amorphous InGaZnO4 of low density (5.24 g/cm³), Zn atom (with a share of the trapped electrons; neighbours O at 1.92 and 1.94 Å; nearest metal Ga at 2.55 Å; 1.4 Å from the defect) at an O vacancy (charge 0; the missing O was bonded to 1 Ga and 2 Zn; nearest metals Zn at 1.4 Å, Zn at 1.6 Å, Ga at 1.6 Å, Zn at 3.5 Å and Ga at 3.6 Å); DFT (r2SCAN) (remark: a learned potential made the glass); s-electron gain inside the atomic sphere vs. the same atom with no defect: 0.05